According to PET-MAD-S 1.6 (machine-learned potential), Cd2Si2PSbAs2 in C2 ([010] axis strained uniaxially by +1%) (remark: without LO-TO splitting) has a highest zone-center phonon of 440 cm⁻¹.